Computed values

TPSS predicts that Ga3 In3 N1 Sb5 (Pmm2) (remark: doubtful: it includes the strain energy of another functional's geometry) has a formation energy of 0.18 eV atom⁻¹.
r2SCAN+D3(BJ) gives C4H12F4O2Se2Sn2 (P-1) (uniaxial strain ∥ [100]: -1.2%) an electron band mass of 1.49 m_0.
PET-OMat-S (machine-learned potential) predicts that Ag1 Bi6 Co1 (R-3) has a formation energy of 0.15 eV atom⁻¹.
HISS+SOC predicts that Hg3 Ni6 Ta1 V2 (Cmmm) (with the lattice vectors of TaV2Ni6Zn3) has a calculated energy gap of 0.00 eV.